Calculated properties

We ran DFT-r2SCAN on trigonal SrMgPt₂Si₂ (P3̄m1) and found that its resistivity times mean free path, ρλ (along c) is 95.95 10⁻¹⁶ Ω m².

When MgLaPd2Si (I-4m2) is calculated with DFT-r2SCAN, the resistivity times mean free path, ρλ (along c) is 30.70 10⁻¹⁶ Ω m².

When tetragonal YZrNb₂Ge₂ (P4mm) is calculated with DFT-r2SCAN, the resistivity times mean free path, ρλ (along c) is 19.91 10⁻¹⁶ Ω m².

We ran DFT-r2SCAN on trigonal Cu₂Sn₃ (P3̄m1) and found that its resistivity times mean free path, ρλ (along c) is 6.502 10⁻¹⁶ Ω m².